Calculated properties

c-CH2CH2CH2CH2CH2CH2/Cu(111)
functional: detailed balance with unit sticking on r2SCAN+rVV10//rev-vdW-DF2
remark: the same calculation in rev-vdW-DF2 missed its lab check on binding energies
log₁₀ of the desorption rate coefficient in s⁻¹ at 200 °C: 8.4
log₁₀ of the desorption rate coefficient in s⁻¹ at 300 °C: 9.5
log₁₀ of the desorption rate coefficient in s⁻¹ at 400 °C: 10.3

H-terminated Ge(100)-(2×1) (one H per dimer atom), etch step (*Ge)2(*GeH)GeH + H2O(g) + H2O(g) → (*Ge)2(*GeH)Ge(OH) + H2(g) + H2O(g) (H2O replacing H, with a second H2O as the proton's relay), 1.28 nm² cell
functional: transition-state theory on HSE06-D3(BJ)//r2SCAN+rVV10 with a ωB97M-V cluster correction
remark: r2SCAN+rVV10 missed its lab check on barriers
log10 of the rate constant in s⁻¹ for reaction from the adsorbed state at 25 °C: -21.8
log10 of the rate constant in s⁻¹ for reaction from the adsorbed state at 250 °C: -8.2
log10 of the rate constant in s⁻¹ for reaction from the adsorbed state at 600 °C: -1.1